ringwoodite (dimagnesium silicate) by r2SCAN+D4 -> computed band gap 6.03 eV; vs experimental value: Mg2SiO4 (forsterite, Pnma): band gap = 8.7 eV (300 K, normal-incidence specular reflectance)
Cs2GeCl5I (space group I4mm), +0.75% biaxial strain in the (110) plane by DFT (PBEsol) (remark: without LO-TO splitting) -> ω_max(Γ) 297 1/cm
In2AlGa3P6 (space group P1) by DFT (r2SCAN) -> cell volume per atom 22.0 A^3/atom
CuAgCdSiS2Te2 (space group C2) by DFT (LDA) (remark: doubtful: it includes the strain energy of another functional's geometry) -> formation energy from the elements -0.27 eV/atom